amorphous InGaZnO4 quenched at 3 K/ps, O atom (bonded to 1 In, 2 Ga and 1 Zn; 3.81 Å from the defect) at interstitial H (charge -1; as a hydroxyl; nearest metals Zn at 2.4 Å, Ga at 2.5 Å, In at 2.6 Å, In at 2.7 Å and Zn at 3.0 Å)
functional: r²SCAN
remark: such values missed their lab check; a learned potential made the glass; it may ionize in a larger cell; metals trap two of the electrons, and in HSE06 such forms are almost never as stable as charge +1; includes a lasting rearrangement of the glass
C_Q (e²qQ/h) of ¹⁷O: 3.22 MHz
η (EFG): 0.46